Simulation summary

LAK predicts that the (10-10) surface of Al6SbP2As3 (P31m) (18.1 Å film) has an electron affinity of 3.6 eV.

DFT (PBE) gives the point defect Ga_Ge (site 1 of 2) in ordered Ge0.2Si0.8 (R3m) (16.7% Ga-doped) a computed widest gap near the Fermi level of 0.271 eV and a computed gap between filled and empty levels of 0.000 eV. As measured, Ge0.2Si0.8 (alloy, amorphous) has an optical gap of 1.62 eV (film, hydrogenated (a-Si1-xGex:H), glow discharge).

DFT (PBEsol) predicts that the (110) surface plane of In2 N1 P1 (Pmc21) (13.3 Å thick film) has an ionization energy of 5.2 eV.

r²SCAN+rVV10 gives the point defect V_O^0 (site 5 of 10) in kyanite (Al2SiO5) (32-atom supercell, referenced to the pure elements) (remark: doubtful: it includes the strain energy of another functional's geometry) a formation energy of 7.6 eV.

HSE06@PBE gives a (010) film of BaSnS2 (about 12 Å thick, with Sr for the outermost Ba) a computed smallest direct gap of 2.441 eV.

HSE06@PBE predicts that the (11-20) surface plane of C2 Pb1 Si1 (P63mc) (6.8 Å thick film) has an electron affinity of 3.1 eV.

MACE-MPA-0 (machine-learned potential) gives the (11-20) surface plane of C1 Si3 (R3m) (3.4 Å thick film) a surface energy of 0.9 J/m².

RPBE gives the (110) surface plane of L10 NiFe (5.2 Å thick film) (remark: doubtful: it includes the strain energy of another functional's geometry) a surface energy of 2.0 J/m².

DFT-LDA predicts that the point defect V_Si^0 (site 2 of 3) in silicon carbide (C2) (supercell size: 30 atoms, chemical potential limit: C-rich) (remark: doubtful: it includes the strain energy of another functional's geometry) has a formation energy of 0.4 eV.

vdW-DF-cx predicts that a nanosheet of vulcanite (copper monotelluride) (1L) has a density of states within about 0.2 eV of the Fermi level of 0.313 states/eV per atom.

PET-OMat-S (machine-learned potential) gives Al1 Cu1 Ti2 (Pmmm) a formation energy of -0.2 eV per atom.

DFT (PBEsol) gives the point defect Te_Pb^0 in Mg1 Pb1 Se1 Te1 (R3m) (28-atom supercell, referenced to the pure elements) a formation energy of 1.9 eV.

r2SCAN meta-GGA predicts that the point defect Bi_Sn in Br2 Ge1 I2 Sn1 (P2/m) (1 out of 4) (remark: doubtful: it includes the strain energy of another functional's geometry) has a substitution energy of 1.3 eV.

DFT (PBE) gives Ge1 Ir1 Pt1 Si1 (P21/m) a volume of 16 Å³ per atom.

PBE+D3(BJ) predicts that a nanosheet of skippenite (Bi2Se2Te) (layer count 2) has an electron affinity of 4.8 eV.

DFT-LDA predicts that P substituting for Te in Ti2CTe2 (I4/mmm) (1 in 10) (remark: doubtful: it includes the strain energy of another functional's geometry) has a substitution energy of 0.4 eV.